First-principles data

LC-ωPBE-D3(BJ)/SMD//B3LYP-D4 predicts that the breaking of the Si-N bond by OH⁻(aq) in SiN_x modeled as the cluster Si(NH2)(OH)2-N(SiH3)2 (3 extra explicit H2O, [etchant] = 1 M, associative pathway) (remark: this method missed its lab check; the change with temperature is unreliable; ωB97M-V's Si-N barriers are far below those from measured etch rates) has a lg(k/s⁻¹) per bond from Eyring theory at 80 °C and c(etchant) = 1 mol/L of 3.0.

rev-vdW-DF2 on r2SCAN+rVV10 geometries predicts that one Bi atom on free-standing monolayer 1H-MoS2 with Nb in place of one Mo (remark: not checked against measurements; assumes that the spin changes freely) has a ΔE‡ for passage through the sheet, relative to the landing site of 7.42 eV.

HSE06 ΔSCF on r2SCAN+rVV10 geometries predicts that a Cl atom (bonded to Zr; one of 4 alike) of intact adsorbed ZrCl4 on amorphous Si3N4 with 4.3 NH2 and 4.3 NH per nm² (coverage 0.86 per nm²) (remark: not checked against measurements; one small patch, and a learned potential made the glass; the surface is metastable, as it has a lower form) has a Cl 2p3/2 XPS chemical shift referenced to the Cl atom bonded to Zr in the free ZrCl4 molecule of -3.72 eV.

ωB97M-V//ωB97X-D3(BJ) predicts that the reaction ScFCl2(g) → ScFCl(g) + Cl(g) (remark: not checked against measurements) has a ΔE_diss(0 K) of 5.18 eV.

transition-state theory on rev-vdW-DF2//r2SCAN+rVV10 (no better than guessing on published processes) predicts that the initial uptake of dicarbonyl(cyclopentadienyl)(ethyl)ruthenium after the inhibitor bis(dimethylamino)dimethylsilane (100 Pa; a full layer wherever it stays) on bare Cu(111) versus methylated amorphous SiO2 (a model of SiOCH), with 2.8 Si-CH3 and 1.4 OH per nm² (precursor at 10 Pa) (remark: this method missed its lab check on sticking probabilities; first steps on ideal surfaces, not a film's selectivity; one patch of a glass that a learned potential made; the limits are for a further step that takes 1 s or no time; the slab may have a lower form; this approach missed its lab check on selectivity; uptake on Cu(111) may be too low) has a log10 uptake-rate ratio, Cu(111) over SiOCH, at 150 °C (lower bound) of 10.3, a log10 uptake-rate ratio, Cu(111) over SiOCH, at 250 °C (lower bound) of 7.6, a log10 uptake-rate ratio, Cu(111) over SiOCH, at 350 °C (lower bound) of 5.6, an upper limit of the common logarithm of the uptake rate on Cu(111) divided by that on SiOCH, 150 °C of 16.6, an upper limit of the common logarithm of the uptake rate on Cu(111) divided by that on SiOCH, 250 °C of 12.8 and an upper limit of the common logarithm of the uptake rate on Cu(111) divided by that on SiOCH, 350 °C of 10.6.

transition-state theory on rev-vdW-DF2//r2SCAN+rVV10 predicts that the reaction Ru(EtCp)2 → Ru(EtCp)* + EtCp* (Ru(EtCp)2 = bis(ethylcyclopentadienyl)ruthenium) at a full inhibitor layer of acetic acid (bound by AcOH → C2H3O2* + ½ H2; 6.8 per nm²), less one molecule per cell, on bare Co(0001) surface (1.47 nm² supercell, gas pressure 10 Pa) (remark: not checked against measurements; from a constrained structure, not a true saddle; the final products' energy is unknown; the inhibitors move aside, over an unknown barrier; with estimated vibrations) has a base-10 logarithm of the per-site net rate in s⁻¹ at 150 °C, assuming no competing reactions of -49.1, a base-10 logarithm of the per-site net rate in s⁻¹ at 250 °C, assuming no competing reactions of -40.0 and a base-10 logarithm of the per-site net rate in s⁻¹ at 350 °C, assuming no competing reactions of -33.7.

DFT (LDA) predicts that wz-ZnO with Si and compensating vacancies on 4.17% and 4.17% of the cation lattice sites, respectively (fully relaxed, single Zn44Si2O48 SQS) (remark: the same calculation in r2SCAN+rVV10 missed its lab check) has an εxx^∞ (x ⊥ c) of 4.70 and an electronic dielectric constant along [0001] of 4.78.

scalar-relativistic Hartree-Fock predicts that an isolated pair of neutral Al and Ag atoms (lowest electronic state found, head-on collision, by centre-of-mass energy) (remark: not checked against measurements) has a distance of closest approach at 1 eV of 2.031 angstrom, a distance of closest approach at 3 eV of 1.820 angstrom, a distance of closest approach at 10 eV of 1.533 angstrom, a distance of closest approach at 30 eV of 1.271 angstrom, a distance of closest approach at 100 eV of 1.007 angstrom and a distance of closest approach at 300 eV of 0.767 angstrom.

DFT (LDA) gives Ca-substituted anatase TiO2 with 1 Ca on the Ti sublattice and 1 vacancy on the O sublattice per 12 f.u. (most stable configuration found, fully relaxed cell, Cm symmetry, parent anatase axes a ≤ b) (remark: not checked against measurements; includes local shifts around the defects) an average polar shift of Ti in the a direction of 0.011 angstrom, an average polar displacement of Ti along b of 0.000 angstrom, an average Ti polar off-centering along c of 0.009 angstrom and a formal-charge ionic polarization of 2.0 μC cm⁻².

DFT-HSE06 gives a Rh substitutional on Si in zinc-blende SiGe (ordered alloy, lowest-energy configuration for each charge state) (remark: the same atoms are lower as another defect; not checked against measurements) a Fermi level above EV at which the stable charge state changes between +1 and 0, for a hydrostatic volume change of -1.5% of 0.503 eV, a Fermi level above EV at which the stable charge state changes between +1 and 0, for a hydrostatic volume change of +1.5% of 0.506 eV, a charge transition level ε(+1/0) relative to the VBM at -2% biaxial strain in the (001) plane, most favorable defect orientation of 0.277 eV, a charge transition level ε(+1/0) relative to the VBM at +2% biaxial strain in the (001) plane, most favorable defect orientation of 0.263 eV, a (+1/0) charge transition level above the VBM at -1% strain under uniaxial stress along [110], most favorable defect orientation of 0.405 eV and a (+1/0) charge transition level above the VBM at +1% strain under uniaxial stress along [110], most favorable defect orientation of 0.401 eV.

LAK on r2SCAN geometries gives an O atom (bonded to 2 In and 2 Ga; to 1 In and 2 Ga without the defect; 3.10 Å from the defect) at an O vacancy holding one H (charge +1; as H on metal; the missing O was bonded to 1 In and 2 Ga; nearest metals Ga at 1.9 Å, In at 2.0 Å, Ga at 2.9 Å, In at 3.1 Å and Zn at 3.3 Å) in amorphous In-Ga-Zn oxide (In:Ga:Zn = 1:2:1) (remark: such values missed their lab check; a learned potential made the glass; includes a lasting rearrangement of the glass) a C_Q (e²qQ/h) of ¹⁷O of 2.85 MHz.

PBEsol ΔSCF on r2SCAN+rVV10 geometries gives an O atom (bonded to C and Ti; one of 3 alike) of intact adsorbed Ti(OMe)4 on amorphous SiO2 with a surface OH density of 4.1 nm⁻² (surface coverage 0.69 nm⁻²) (remark: not checked against measurements; one small patch, and a learned potential made the glass; the surface is metastable, as it has a lower form) a core-level O 1s binding-energy shift (relative to O bonded to C and Ti in gaseous Ti(OMe)4) of 0.23 eV.

DFT-r2SCAN gives an O atom (bonded to 1 Ga and 2 Zn; 3.23 Å from the defect) at an O vacancy (charge 0; the missing O was bonded to 4 Zn; nearest metals Zn at 1.7 Å, Zn at 1.8 Å, Zn at 2.0 Å, Zn at 2.1 Å and Zn at 2.8 Å) in amorphous In-Ga-Zn-O (In:Ga:Zn = 1:1:4) (remark: not checked against measurements; a learned potential made the glass; with the core hole its sign may differ) an O 1s binding energy shift in the initial-state approximation, relative to the O mean in the pristine film of -0.28 eV and an initial-state O 1s core-level shift (CLS) from the same atom's binding energy in the pristine structure of -0.08 eV.

r2SCAN+rVV10 gives monoclinic HfO2, space group P21/c, with Y on 9.38% and P on 9.38% of cation sites (fully relaxed, single Hf26Y3P3O64 SQS) (remark: not checked against measurements) a ⟨ε∞⟩ of 4.30.

harmonic transition-state theory on RPBE//rev-vdW-DF2 predicts that the bond-breaking step Al(CH3CH(CH2)CH3)F2_ads → Al(CH3CH(CH2)CH3)F_ads + F_ads on the Al/Ir-terminated IrAl(110) slab has a log10 of the rate constant of the forward reaction in s⁻¹ at 200 °C of 6.4, a log10 of the rate constant of the forward reaction in s⁻¹ at 300 °C of 7.6, a log10 of the rate constant of the forward reaction in s⁻¹ at 400 °C of 8.5, a log₁₀(k_−1/s⁻¹), reverse step, per site with θ = 1 for each reacting adsorbate, T = 300 °C of 12.0 and a common logarithm of the reaction probability per molecule striking the surface from the gas at 300 °C of -1.0.

ωB97X-D3(BJ) predicts that gaseous MoCp2(OMe)2⁻ (quartet, rearranged, anion of: bis(cyclopentadienyl)dimethoxomolybdenum) (remark: a ground state's spin is unsure) has a Hirshfeld atomic charge of Mo of 0.62 e and a Hirshfeld spin density on Mo of 2.29.

DFT-r2SCAN gives polar orthorhombic (Pca21) HfO2 with Mg on 6.25% of the cation sites and compensating vacancies on 3.12% of the O sites ((001) film, +2% biaxial strain, one Hf30Mg2O62 SQS) (remark: not checked against measurements) an a of 5.324 angstrom, a b lattice parameter of 5.135 angstrom and a c lattice parameter of 5.019 angstrom.

RPBE gives Cu-for-Ni substitution at the Σ5 (310)[001] symmetric tilt grain boundary in NiAl of CsCl type (one solute per 0.78 nm² of boundary area) (remark: not checked against measurements) an energy of the solute at its most stable segregation site minus that on a substitutional site in bulk NiAl of -0.25 eV.

r2SCAN+rVV10 gives HfO2 in the tetragonal P42/nmc structure with Mn replacing 3.12% of the cations, charge-balanced by vacancies on 1.56% of the O sites (fully relaxed, single Hf31MnO63 SQS) a theoretical density of 10.367 g/cm³.

ωB97M-V/SMD//B3LYP-D4 gives the breaking of the Si-N bond by HF2⁻(aq) in SiN_x modeled as the cluster Si(NHSiH3)2(OH)-NHSiH3 (3 extra explicit H2O, [etchant] = 1 M, associative pathway) (remark: this method missed its lab check) an electronic energy of the reactant complex relative to the isolated reactants of -44.3 kJ mol⁻¹, an electronic energy of transition state 1 (silicon–fluorine bond formation) referenced to the infinitely separated reactants of -19.6 kJ mol⁻¹, an electronic energy of the first intermediate (adduct) relative to the separated reactants of -44.1 kJ mol⁻¹, an electronic energy of the second saddle point (2 H transferred) relative to the separated-reactant asymptote of -18.1 kJ mol⁻¹, an electronic energy ΔE of intermediate 2 (adduct) referenced to the free reactants of -79.8 kJ mol⁻¹ and an electronic energy of the silicon–nitrogen bond cleavage transition state (TS3) referenced to the infinitely separated reactants of -64.6 kJ mol⁻¹.

r2SCAN+rVV10 predicts that the reaction SiH3CH3(g) → SiH2CH3* + H* (dissociative adsorption) at two bonded surface atoms (bare Si and bare Si) on otherwise H-passivated Si(110) surface (A = 1.25 nm² per surface cell) has a Si–Si distance for the bond formed in the reaction, in the product of 2.36 angstrom and a H-Si bond length of the newly formed bond in the product of 1.50 angstrom.

r2SCAN on r2SCAN+rVV10 geometries gives intact adsorbed PCl3 on bare Cu(111) (coverage 1.14 per nm²) (remark: at best metastable, as a reacted form is lower) a work function after adsorption of 4.63 eV.

transition-state theory on r2SCAN+rVV10 gives the reaction [C4H9O3P]H* + Ru(EtCp)2 → [C4H9O3P]Ru(EtCp)* + EtCpH (Ru(EtCp)2 = bis(ethylcyclopentadienyl)ruthenium) at a full inhibitor layer of butylphosphonic acid (bound by BuPO3H2 → PC4H10O3* + ½ H2; 5.9 per nm²), less one molecule per cell, on bare Mo(110) surface (1.54 nm² supercell, gas pressure 10 Pa) (remark: not checked against measurements; from a constrained structure, not a true saddle; the reference layer relaxed to a lower form; with estimated vibrations) a log10(ν / s⁻¹) of the reaction out of the adsorbed state at 250 °C of 12.9 and a base-10 logarithm of the unimolecular rate constant from the adsorbed state in s⁻¹ at 250 °C of -50.9.

PBEsol on r2SCAN+rVV10 geometries gives TiO2 in the rutile structure with V on 1 of the Ti sites and N on 1 of the O sites in 8 formula units (lowest-energy config. found, stress = 0, SG Cm, ideal rutile axes, a ≤ b) (remark: this method missed its lab check) an electronic dielectric constant along a of 7.55, an ε∞ along b of 7.55 and a clamped-ion dielectric constant in the c direction of 8.99.